Computed values

crystal; system; theory; remark; infrared intensity (per cell, field normal to the surface) [km/mol]
Si(001)-2×1 surface without adsorbates; band of the Ge-H stretch of GeH bonded to three Si (one mode per cell) at the reacting site after the step PH3(g) → PH2* + H* (at the two atoms of one dimer (bare Si and bare Ge)), in-plane cell area of 2.4 nm²; r²SCAN+rVV10; "not checked against measurements; this method's intensities are noisy on Si and Ge, and weak ones by twofold or more; the product may have lower forms"; 19
SiO2(101) (α-cristobalite, 4.9 single silanols/nm²); "band of the bend of OH bonded to Hf and Si (mixed with the Si-O stretch of O bonded to Hf and Si; 2 modes per cell) at the reacting site after the step O-HfCl3* + NH3 → O-HfCl2(NH2)* + HCl (earlier: HfCl4 binds at O-H and loses Cl as HCl), in-plane cell area of 1.6 nm²"; r²SCAN+rVV10; "not checked against measurements; the product may have lower forms"; 480